{"compound": "Ca1 O6 Ta2", "space_group": "P4/mmm", "system": "cell parameters taken from SrTa2O6", "method": "r²SCAN", "C33 [GPa]": 418.0, "C44 [GPa]": 62.99, "Hill-averaged Poisson ratio": 0.287, "polycrystalline longitudinal sound velocity [km s⁻¹]": 7.056, "polycrystalline shear wave velocity [km s⁻¹]": 3.855, "Debye temperature (elastic) [K]": 534.2}
{"compound": "Mg1 Pb1 Se3 Sn1", "space_group": "P3m1", "system": "cell parameters taken from MgPbSnS3", "method": "GGA-PBEsol", "C33 [GPa]": 120.7, "C44 [GPa]": 64.91, "Hill-averaged Poisson ratio": 0.332, "polycrystalline longitudinal sound velocity [km s⁻¹]": 4.364, "polycrystalline shear wave velocity [km s⁻¹]": 2.188, "Debye temperature (elastic) [K]": 259.3}
{"compound": "Bi1 F1 O1", "space_group": "R-3m", "method": "GGA-PBEsol", "C33 [GPa]": 99.80, "C44 [GPa]": 33.91, "Hill-averaged Poisson ratio": 0.305, "polycrystalline longitudinal sound velocity [km s⁻¹]": 3.845, "polycrystalline shear wave velocity [km s⁻¹]": 2.036, "Debye temperature (elastic) [K]": 272.8}
{"compound": "Al7PSb6", "space_group": "I-4m2", "method": "HSE", "C33 [GPa]": 91.17, "C44 [GPa]": 43.23, "Hill-averaged Poisson ratio": 0.258, "hardness (Vickers, empirical estimate) [GPa]": 5.212, "polycrystalline longitudinal sound velocity [km s⁻¹]": 5.120, "polycrystalline shear wave velocity [km s⁻¹]": 2.924}
{"compound": "C2 In1 O1 Ti4", "space_group": "P-6m2", "method": "HSE", "C33 [GPa]": 360.6, "C44 [GPa]": 110.4, "Hill-averaged Poisson ratio": 0.205, "polycrystalline longitudinal sound velocity [km s⁻¹]": 7.814, "polycrystalline shear wave velocity [km s⁻¹]": 4.759, "Debye temperature (elastic) [K]": 678.9}
{"compound": "Ge1 In1 Pt5", "space_group": "P4/mmm", "method": "HSE", "C33 [GPa]": 290.8, "C44 [GPa]": 80.17, "Hill-averaged Poisson ratio": 0.344, "polycrystalline longitudinal sound velocity [km s⁻¹]": 4.270, "polycrystalline shear wave velocity [km s⁻¹]": 2.080, "Debye temperature (elastic) [K]": 274.6}
{"compound": "W2CoNiAl4", "space_group": "P4mm", "method": "GGA-PBEsol", "C33 [GPa]": 250.7, "C44 [GPa]": 109.7, "Hill-averaged Poisson ratio": 0.310, "polycrystalline longitudinal sound velocity [km s⁻¹]": 5.770, "polycrystalline shear wave velocity [km s⁻¹]": 3.025, "Debye temperature (elastic) [K]": 424.9}
{"compound": "O6 Sr1 Te1 W1", "space_group": "P3", "system": "cell parameters taken from BaTeWO6", "method": "r²SCAN", "C33 [GPa]": 44.51, "C44 [GPa]": 21.03, "Hill-averaged Poisson ratio": 0.275, "polycrystalline longitudinal sound velocity [km s⁻¹]": 3.585, "polycrystalline shear wave velocity [km s⁻¹]": 1.996, "Debye temperature (elastic) [K]": 261.1}
{"compound": "La3CuN3", "space_group": "P4/mmm", "method": "r²SCAN", "C33 [GPa]": 271.4, "C44 [GPa]": 49.14, "Hill-averaged Poisson ratio": 0.278, "polycrystalline longitudinal sound velocity [km s⁻¹]": 5.418, "polycrystalline shear wave velocity [km s⁻¹]": 3.006, "Debye temperature (elastic) [K]": 382.2}
{"compound": "Pd1 Sb3 Sr1", "space_group": "I4mm", "method": "r²SCAN", "C33 [GPa]": 89.98, "C44 [GPa]": 13.73, "Hill-averaged Poisson ratio": 0.403, "polycrystalline longitudinal sound velocity [km s⁻¹]": 3.406, "polycrystalline shear wave velocity [km s⁻¹]": 1.374, "Debye temperature (elastic) [K]": 153.7}
{"compound": "Sr3Ta2TiO9", "space_group": "P-3m1", "method": "HSE", "C33 [GPa]": 296.7, "C44 [GPa]": 117.3, "Hill-averaged Poisson ratio": 0.281, "polycrystalline longitudinal sound velocity [km s⁻¹]": 6.712, "polycrystalline shear wave velocity [km s⁻¹]": 3.704, "Debye temperature (elastic) [K]": 527.0}
{"compound": "ZrNi4S4", "space_group": "I-42m", "method": "GGA-PBEsol", "C33 [GPa]": 151.7, "C44 [GPa]": 22.51, "Hill-averaged Poisson ratio": 0.399, "polycrystalline longitudinal sound velocity [km s⁻¹]": 5.373, "polycrystalline shear wave velocity [km s⁻¹]": 2.203, "Debye temperature (elastic) [K]": 293.5}
{"compound": "Ga1 Mo6 Sn1", "space_group": "P4/mmm", "method": "GGA-PBEsol", "C33 [GPa]": 268.5, "C44 [GPa]": 116.3, "Hill-averaged Poisson ratio": 0.408, "polycrystalline longitudinal sound velocity [km s⁻¹]": 5.390, "polycrystalline shear wave velocity [km s⁻¹]": 2.125, "Debye temperature (elastic) [K]": 286.7}
{"compound": "N2 Te1 Ti2", "space_group": "P-3m1", "method": "HSE", "C33 [GPa]": 197.2, "C44 [GPa]": 77.17, "Hill-averaged Poisson ratio": 0.286, "polycrystalline longitudinal sound velocity [km s⁻¹]": 6.210, "polycrystalline shear wave velocity [km s⁻¹]": 3.401, "Debye temperature (elastic) [K]": 468.2}
{"compound": "Ge4 Ir8 Li3 Zn1", "space_group": "I4/mmm", "method": "r²SCAN", "C33 [GPa]": 327.6, "C44 [GPa]": 71.75, "Hill-averaged Poisson ratio": 0.303, "polycrystalline longitudinal sound velocity [km s⁻¹]": 4.629, "polycrystalline shear wave velocity [km s⁻¹]": 2.460, "Debye temperature (elastic) [K]": 346.4}
{"compound": "Bi2 La1 Li2 Na1", "space_group": "P-3m1", "method": "optB88-vdW", "C33 [GPa]": 63.10, "C44 [GPa]": 29.61, "Hill-averaged Poisson ratio": 0.185, "polycrystalline longitudinal sound velocity [km s⁻¹]": 3.400, "polycrystalline shear wave velocity [km s⁻¹]": 2.115, "Debye temperature (elastic) [K]": 233.8}